DD-RSH-CAM run on cubic S3SeZn4 (space group P-43m, cubic), O interstitial (O_i), chemically ordered alloy finished: distance from the O atom to its nearest neighbour, S (charge +2) = 1.56 Å, distance from the O atom to its nearest neighbour, S (charge +1) = 1.54 Å, distance from the O atom to its nearest neighbour, S (charge 0) = 1.63 Å, distance from the O atom to its nearest neighbour, Zn (charge -2) = 1.96 Å